DFT results

crystal  symmetry  system  expt.  functional  remark  result
FeCo2Ni2  -  (100) film, about 11 Å thick (on the ordered crystal's own axes), with Cu for the outermost Co  -  PBEsol  -  work function φ 4.89 eV
Cs2LiInCl6  Fm-3m  neutral Cs vacancy defect, 30-atom simulation cell  -  PBEsol  -  average outward movement of the atoms coordinating the defect site 0.034 angstrom; greatest distance moved by any host atom 0.130 angstrom
1T-HfSe2  -  freestanding sheet, 1-layer  bulk HfSe2 (CdI2 type, P-3m1): band gap = 1.13 eV (indirect, optical absorption)  PBE0@PBE  -  calculated electronic band gap 1.97 eV
(101) NaGaSe2 surface  I4/mcm  slab thickness = 4.9 Å  -  PBE0@PBE  -  calculated electronic band gap 3.44 eV
Cd3Zn3S5Te  P3m1  Cu-on-Zn substitution (site 1 of 3), substitution level 1/9  -  r2SCAN  doubtful: it includes the strain energy of another functional's geometry  ΔE_sub 1.76 eV
CdI2-type SnSe2  -  freestanding sheet, 4L  bulk SnSe2 (CdI2 type, P-3m1): smallest direct gap = 1.62 eV (single crystal, 300 K, forbidden direct transitions, optical absorption edge)  LDA  -  calculated minimum direct band gap 0.864 eV
Al3InN4  Cm  -  -  r2SCAN  -  mean atomic volume 11.6 Å3/atom
Ta3Mo2  Fmmm  -  -  BLYP  -  calculated electronic band gap 0.00 eV